trigonal ZrPtSe2Te2 in P3m1, Cl_Se defect (next to 3 Zr), substituted fraction x = 1/8 / rVV10 / substitution energy E_sub: -0.6 eV
orthorhombic Hf2Zr2CN(100) in Cmmm, d_slab = 11.3 Å / DFT-HSE06 / density of states N(E) averaged over approximately EF ± 0.2 eV: 0.518 states/eV per atom
tetragonal Ba4BiSe2 in I4_1/amd, Va_Se[0] defect, 28-atom supercell, referenced to the pure elements / PET-MAD-S 1.6 (machine-learned potential) / formation energy E_f: 4.5 eV
CsCl-type VRu, Mg_V defect, substituted fraction x = 1/16 / MACE-MPA-0 (machine-learned potential) / substitution energy E_sub: -1.1 eV